DFT results

TiVC2 [#166]
functional: DFT (r2SCAN)
unscreened intraband plasma energy: 4.85 eV
smallest principal value of unscreened ħω_p: 4.78 eV
energy of the lowest plasmon mode: 12.48 eV
solar absorptivity of the opaque material: 48 %
visible transmittance T_vis at a film thickness of 10 nm: 23 %
width of the hyperbolic region: 0.00 eV

Sc2Ni5AlB2 [P4/mbm]
functional: DFT (r2SCAN)
Fermi-level density of states: 0.70 per eV per atom